Calculated properties

When the reaction Ru(CH2CHCHCH2)(PhEt)* + O* → Ru(CH2CHCHCH2)* + cyclo[C(CH2CH3)CH(O)CHCHCHCH]* on Ru(10-11) (PhEt: ethylbenzene) is calculated with harmonic transition-state theory on optB88-vdW//rev-vdW-DF2 (remark: the same calculation in rev-vdW-DF2 missed its lab check on barriers; an adsorbate's ring lies on the surface, and has nearly left its metal; a lower path, on which other bonds change too, may exist; further bonds break past the saddle), the 200 °C forward rate constant per site at unit coverages, log10(k/s⁻¹) is -22.0, the 300 °C forward rate constant per site at unit coverages, log10(k/s⁻¹) is -15.6 and the 400 °C forward rate constant per site at unit coverages, log10(k/s⁻¹) is -11.1.
When the reaction Rh(acac)(cod)* → Rh(cod)* + acac* on Rh(111) precovered with 7.6 O per nm² (1.57 nm² cell, acac: acetylacetonate, cod: 1,5-cyclooctadiene) is calculated with harmonic transition-state theory on rev-vdW-DF2 (remark: this method missed its lab check on clean surfaces' barriers; the layer rearranges into a higher form than its reference, and a lower one may exist; the layer has a lower arrangement that the search missed; the search may have missed a lower arrangement of the layer; may be too fast, as any rise to the separated fragments isn't counted), the 200 °C forward rate constant, log10(k/s⁻¹) is 3.1, the 300 °C forward rate constant, log10(k/s⁻¹) is 4.9 and the 400 °C forward rate constant, log10(k/s⁻¹) is 6.2.
When the reaction Co(tmeda)Cl2* + SiCl3* → Co(tmeda)Cl* + SiCl4* on Si-terminated CoSi2(111) (tmeda: tetramethylethylenediamine) is calculated with harmonic transition-state theory on RPBE//rev-vdW-DF2 (remark: close to its periodic image, so may depend on the cell's size; further bonds break past the saddle), the 200 °C forward rate constant per site at unit coverages, log10(k/s⁻¹) is 5.1, the 300 °C forward rate constant per site at unit coverages, log10(k/s⁻¹) is 6.3 and the 400 °C forward rate constant per site at unit coverages, log10(k/s⁻¹) is 7.2.
We ran harmonic transition-state theory on r2SCAN+rVV10//rev-vdW-DF2 on the reaction IrO(MeCp)* → IrO* + (MeCp)* on Ir(100) (remark: the same calculation in rev-vdW-DF2 missed its lab check on barriers; an adsorbate's ring lies on the surface, and has nearly left its metal) and found that its 200 °C forward rate constant, log10(k/s⁻¹) is 11.4, its 300 °C forward rate constant, log10(k/s⁻¹) is 11.7 and its 400 °C forward rate constant, log10(k/s⁻¹) is 11.9.